Simulation summary

Formula & Symmetry & System & Theory & Remark & Only stable charge [e] \\
\hline
gallium phosphide & - & point defect $\mathrm{B_{Ga}}$ & r²SCAN with HSE06 band edges & - & 0.00 \\
CdI2-type hafnium disulfide & - & point defect $\mathrm{O_{S}}$ & r²SCAN+rVV10 with HSE06 band edges & - & 0.00 \\
CuAu-ordered Ga$_{0.5}$Al$_{0.5}$As & P-4m2, No. 115 & point defect $\mathrm{Ar_{i}}$, an ordered alloy & DD-RSH-CAM & a lower state may be missing; this method missed its lab check & 0.00 \\
alpha-SnO & P4/nmm & Co on Sn's site & DFT-HSE06 & this method missed its lab check & 0.00 \\
indium nitride & - & point defect $\mathrm{Y_{In}}$ & DD-RSH-CAM & this method missed its lab check & 0.00 \\
C & Fd-3m & Ge on C's site & DFT-HSE06 & - & 0.00 \\
aluminum arsenide & - & point defect $\mathrm{Ar_{i}}$ & DFT-HSE06 & a lower state may be missing; this method missed its lab check & 0.00 \\
α-arsenic telluride & C2/m, No. 12 & point defect $\mathrm{Al_{As}}$, on the 4i site with 6 Te neighbours at a mean 2.88 Å & DFT-HSE06 & a further charge may be stable; this method missed its lab check & 0.00 \\
zinc-blende Ge$_{0.5}$Si$_{0.5}$ & - & point defect $\mathrm{Ar_{i}}$ & DFT-HSE06 & a lower state may be missing; this method missed its lab check & 0.00 \\
2H-tungsten disulfide & - & point defect $\mathrm{O_{S}}$ & DFT-HSE06 & - & 0.00 \\
α-GeTe & R3m & Ba on Ge's site & DD-RSH-CAM & this method missed its lab check & 0.00 \\
zinc-blende InP & F-43m & Er on In's site & r²SCAN+rVV10 with HSE06 band edges & - & 0.00 \\
hexagonal boron nitride & - & point defect $\mathrm{Ar_{i}}$ & DD-RSH-CAM & a lower state may be missing; this method missed its lab check & 0.00 \\
ZnTe & F-43m & Fe on Zn's site & DD-RSH-CAM & this method missed its lab check & 0.00 \\
cubic boron arsenide & F-43m, No. 216 & point defect $\mathrm{Al_{B}}$ & DD-RSH-CAM & - & 0.00 \\
diamond cubic Si & Fd-3m & Sn on Si's site & DFT-HSE06 & - & 0.00 \\